Ga for Ge in plane 4 (site 4, with 2 Ge and 2 Si as neighbours) at a contact of amorphous Ti0.50(Si,Ge)0.50 on Si0.5Ge0.5, sample 1
functional: r²SCAN (VASP, unrelaxed, k points: 2)
dopant segregation energy referenced to the bulk: -0.36 eV
ΔΦBn: 0.868 eV

Sn_Si defect coordinated to 1 Ge and 3 Si at site 2 in plane 3 of Si₀.₅Ge₀.₅/a-Ti₀.₃₃(Si,Ge)0.67 junction sample 4
functional: r²SCAN (VASP, relaxed, k points: 4, spin orbit: False)
dopant segregation energy referenced to the bulk: -0.11 eV
ΔΦBn: 0.011 eV
ΔV on dopant incorporation: 7.98 Å³

As substituting for Ge in an amorphous Ti₀.₅₀(Si,Ge)0.50 contact film on Si₀.₅Ge₀.₅ (sample 6, site 6, 5 Ti and 2 Si neighbors)
functional: r²SCAN (VASP, unrelaxed, k points: 2)
dopant segregation energy referenced to the bulk: -1.10 eV
ΔΦBn: -0.013 eV

substitutional In at Ge site 17, coordinated by 5 Ti, 1 Ge and 3 Si, on the film side of the a-Ti₀.₅₀(Si,Ge)0.50/Si₀.₅Ge₀.₅ interface (wide sample 3)
functional: HSE06+SOC
dopant segregation energy referenced to the bulk: -0.04 eV
ΔΦBn: 0.016 eV

antimony impurity occupying germanium site 4 in plane 2, surrounded by 3 Ge and 1 Si, at an amorphous Ti₀.₃₃(Si,Ge)0.67 contact on Si₀.₅Ge₀.₅ (sample 1)
functional: HSE06+SOC
dopant segregation energy referenced to the bulk: -0.77 eV
ΔΦBn: -0.611 eV

B-doped a-Ti₀.₅₀Si₀.₅₀/Si contact (sample 5, dopant on Si site 1 in plane 5, with 4 Si neighbors)
functional: r²SCAN (our DFT code, on VASP's structure)
dopant segregation energy referenced to the bulk: -0.6 eV
ΔΦBn: 0.860 eV

Ga_Si at the a-Co₀.₅₀Si₀.₅₀/Si contact (sample 1, plane 2, site 4, neighbours: 2 Co, 3 Si)
functional: r²SCAN (VASP, relaxed, k points: 4)
dopant segregation energy referenced to the bulk: -0.82 eV
ΔΦBn: -0.01 eV
ΔV on dopant incorporation: 3.63 Å³

Sb_Si at the a-Pt₀.₅₀Si₀.₅₀/Si contact (sample 2, plane 1, site 1, neighbours: 2 Pt, 2 Si)
functional: r²SCAN (our DFT code, on VASP's structure)
dopant segregation energy referenced to the bulk: -0.92 eV
ΔΦBn: -0.153 eV

S for Si in plane 2 (site 2, with 4 Si as neighbours) at a contact of amorphous Ni0.50Si0.50 on Si, sample 4
functional: r²SCAN (VASP, unrelaxed)
dopant segregation energy referenced to the bulk: -1.21 eV
ΔΦBn: -0.820 eV

P_Si at the a-Ti₀.₅₀Si₀.₅₀/Si contact (sample 10, plane 1, site 2, neighbours: 2 Ti, 2 Si)
functional: HSE06+SOC
dopant segregation energy referenced to the bulk: -1.02 eV
ΔΦBn: -0.043 eV

C for Si in plane 4 (site 2, with 2 Ge and 2 Si as neighbours) at a contact of amorphous Ti0.62(Si,Ge)0.38 on Si0.5Ge0.5, sample 1
functional: HSE06+SOC
dopant segregation energy referenced to the bulk: -0.17 eV
ΔΦBn: 0.05 eV

Al for Si in plane 1 (site 5, with 2 Ti and 3 Si as neighbours) at a contact of amorphous Ti0.50Si0.50 on Si, wide sample 9
functional: r²SCAN (VASP, relaxed)
dopant segregation energy referenced to the bulk: -1.27 eV
ΔΦBn: 0.03 eV
ΔV on dopant incorporation: 5.82 Å³

In-doped a-Ti₀.₃₃Si₀.₆₇/Si contact (sample 2, dopant on Si site 4 in plane 3, with 4 Si neighbors)
functional: HSE06+SOC
dopant segregation energy referenced to the bulk: -1.08 eV
ΔΦBn: 0.442 eV

substitutional S on Ge site 3 (4 Ti and 3 Si neighbors) in the amorphous Ti₀.₅₀(Si,Ge)0.50 contact film on Si₀.₅Ge₀.₅ (wide sample 3)
functional: HSE06+SOC
dopant segregation energy referenced to the bulk: -2.30 eV
ΔΦBn: -0.047 eV

B for Si in the film (site 2, with 2 Ti, 1 Ge and 2 Si as neighbours) at a contact of amorphous Ti0.33(Si,Ge)0.67 on Si0.5Ge0.5, sample 2
functional: HSE06+SOC
dopant segregation energy referenced to the bulk: -0.42 eV
ΔΦBn: 0.04 eV

As-doped a-Ti₀.₃₃Si₀.₆₇/Si contact (sample 2, dopant on Si site 1 in plane 3, with 4 Si neighbors)
functional: r²SCAN (VASP, relaxed, k points: 4)
dopant segregation energy referenced to the bulk: -0.58 eV
ΔΦBn: -0.534 eV
ΔV on dopant incorporation: 1.48 Å³